We ran ωB97M-V/SMD//B3LYP-D4 with no outer waters on [Ti(C6H5O7)(OH)3]2− in water (distorted octahedral, singlet, ligand bound by 1 alcohol O and 2 carboxyl O, protonated at carboxyl O; ligand, in any protonation state: citrate) and found that its Ti charge in Knizia's intrinsic atomic orbital scheme is 1.45 e, its intrinsic atomic orbital charge on the citrate ligand is -2.13 e, its mean partial charge per coordinated hydroxide in the intrinsic atomic orbital basis is -0.44 e and its charge of the most positive hydrogen atom in the intrinsic atomic orbital basis is 0.394 e.

When a neutral Zn atom interacting with a neutral W atom in vacuum (lowest-energy electronic solution found, classical scattering integral over the repulsive part of the pair potential, W impact on Zn at rest, energy as E_lab) is calculated with scalar-relativistic r2SCAN (remark: not checked against measurements), the elastic stopping cross section at 381 eV is 647 eV Å², the elastic stopping cross section at 1144 eV is 1240 eV Å², the elastic stopping cross section at 3812 eV is 2370 eV Å² and the elastic stopping cross section at 11436 eV is 4030 eV Å².

We ran HSE06 hybrid DFT on a substitutional C dopant neighboring an interstitial F atom in silicon-I (charge 0, spin 1/2, about Cs symmetry, nucleus: Si with 4 Si at 2.33 to 2.36 Å, 3.47 Å from the atom with the most spin, mean of 2 alike) (remark: this charge is never the stable one; probably depends on the cell's size; the isotropic part lacks core polarization) and found that its isotropic part of the ²⁹Si hyperfine tensor is -20.1 MHz and its ²⁹Si dipolar hyperfine coupling T (A∥ = a_iso + 2T) is -0.32 MHz.

We ran r2SCAN ΔSCF on HSE06 geometries on an In atom (bonded to 4 O at 2.02 to 2.06 Å; 3.6 Å from the defect's centre; 2.7 Å into the amorphous In2O3 from the interface) at an O vacancy with added 2 H (charge +4; 0.3 Å into the amorphous In2O3 from the interface) in a stack of HfO2 on In2O3 (both amorphous) (remark: atoms' shifts narrowly missed their lab check; one small model of the interface; includes a wider rearrangement of the stack; atoms move off their sites; the passivant doesn't stay bonded at the defect) and found that its In 3d binding energy shift relative to the average inside the defect-free amorphous In2O3 is 0.43 eV.

We ran r2SCAN+rVV10 on pyrrole adsorbed on amorphous HfO2 with 6.7 OH per nm² (molecular adsorption, coverage 0.84 nm⁻²) (remark: one small patch, and a learned potential made the glass) and found that its distortion energy of the surface on adsorption is 0.15 eV, its distortion energy of the adsorbate, E_dist,ads is 0.03 eV, its adsorbate-surface interaction energy E_int at the adsorbed geometry is -1.06 eV and its dispersion component of the adsorption energy from the nonlocal correlation functional is -0.44 eV.

When the reaction N-H* + SiH3(NSi2H6) → N-SiH3* + disilazane (first ligand exchange) on β-phase Si3N4(0001) with surface group densities of 6.0 nm⁻² (NH2) and 6.0 nm⁻² (NH) (periodic surface cell, 1.50 nm²) is calculated with r2SCAN+rVV10 (remark: this method missed its lab check on barriers; a higher saddle may lie on the way; a lower path may exist), the activation energy from the adsorbed state is 0.99 eV, the ΔE_TS with reactants at infinite separation as reference is 0.51 eV, the backward barrier from the adsorbed products is 1.08 eV and the ΔE‡_overall, largest rise from any state to a subsequent one, desorption step included is 0.99 eV.

We ran RPBE//rev-vdW-DF2 on the reaction CH3NCH* → CH3N* + CH* on Mo/Si-terminated tetragonal MoSi2(110) and found that its activation energy (E_a) relative to the adsorbed reactant state is 1.27 eV.

We ran optB88-vdW//rev-vdW-DF2 on C2 surface species on a RuAl(100) slab with aluminum termination (remark: the same calculation in rev-vdW-DF2 missed its lab check) and found that its formation energy w.r.t. CH4(g) + H2(g) is 3.83 eV.

We ran transition-state theory on r2SCAN+rVV10 on tetrakis(dimethylamido)titanium adsorbed on bare Co(0001) (0.84 nm² cell, gas at 10 Pa) (remark: crowded by its periodic images) and found that its log10 of the equilibrium fractional coverage by the intact molecule at 250 °C, ignoring reactions is 0.0.

We ran r2SCAN+rVV10 on the reaction Cl* + Si2H6 → H* + SiH2(SiH3)Cl on dimerized (100) face of Si0.5Ge0.5 (2×1 reconstruction, every dimer atom singly Cl-terminated) (simulation cell cross-section 1.22 nm²) (remark: this method missed its lab check on barriers; a lower path may exist; a lower, reacted state exists; one random arrangement of the alloy) and found that its activation barrier from the adsorbed state is 1.42 eV.

We ran HSE06 on r2SCAN geometries on a Ga atom (bonded to 5 O; to 4 O without the defect; 2.38 Å from the defect) at interstitial H (charge -1; as a hydroxyl; nearest metals Ga at 2.4 Å, In at 2.6 Å, In at 2.7 Å, In at 3.2 Å and In at 3.2 Å) in a-InGaZnO (In:Ga:Zn = 2:2:1) (remark: such values missed their lab check; a learned potential made the glass; metals trap two of the electrons, and in HSE06 such forms are almost never as stable as charge +1; includes a lasting rearrangement of the glass; the sign means little, as η is near 1) and found that its C_Q(⁷¹Ga) is -11.8 MHz.

When one HCl molecule in a-Si:H with 10 at.% H (H12Si108 model) is calculated with r2SCAN+rVV10 (remark: not checked against measurements; a learned potential made the glass; for the intact gas, which may also react with the glass; may be too low, as a cell with no path isn't counted), the median permeation barrier over 2 cells (highest point on the lowest-barrier path through the glass, relative to the free gas) is 2.39 eV, the zero-point-corrected permeation barrier (maximum along the most favorable pathway through the glass, referenced to the isolated gas-phase species, median of 2 simulation cells) is 2.45 eV, the median diffusion barrier over 2 cells (highest point on the lowest-barrier path through the glass, relative to the lowest-energy site) is 2.21 eV and the diffusion activation barrier E_D with zero-point vibrational energy (deepest well to the highest point on the easiest path through the amorphous matrix, median for 2 cells) is 2.25 eV.

We ran RPBE on a substitutional Ga dopant in hcp titanium (remark: the same calculation in PBEsol missed its lab check) and found that its defect relaxation volume is -3.5 Å^3, its formation energy sensitivity to equibiaxial tensile strain in the (001) plane, ∂E_form/∂ε is 42 meV/% and its strain derivative of the defect formation energy under uniaxial tension along [100] is 13 meV/%.

We ran r2SCAN+rVV10 on a shorted capacitor of tetragonal (P4mm) BaTiO3 (001) between Au(001) electrodes (17 cation planes thick, ending in BaO, fcc Au strained to fit the film, abrupt single-domain model) (remark: not checked against measurements) and found that its internal electric field along the film normal (positive along the polarization) is -1.5 MV/cm.

We ran ωB97X-D3(BJ) on the transition state of the gas-phase oxygen transfer WO2Cl2 + CO → WOCl2 + CO2 (triplet channel) and found that its magnitude of the imaginary wavenumber is 462 cm^-1, its length of the additional W-C bond between the two reactants is 2.23 angstrom, its order of the additional tungsten-carbon bond between the two reacting species from Mayer analysis is 0.47, its Σq_Hirshfeld (atoms of reactant 1) is -0.21 e and its integrated spin density on the atoms of reactant 1 is 1.72.

When the gas-phase dissociation IrCp(thf) → Ir(thf) + Cp (thf: tetrahydrofuran) is calculated with B2GP-PLYP-D3(BJ)//ωB97X-D3(BJ) (remark: not checked against measurements; includes a large, rough spin-orbit shift; a ground state's spin is unsure), the BDE at 0 K is 3.73 eV.